DFT results

crystal, system, method, net Bader charge on the adsorbate [e], work function change on adsorption [eV], highest harmonic wavenumber of the adsorbate [cm-1]
NO adsorbed on Mo(110) precovered with 2.3 (EtCp) per nm², 1.75 nm² cell, rev-vdW-DF2, -1.33, 0.05, 906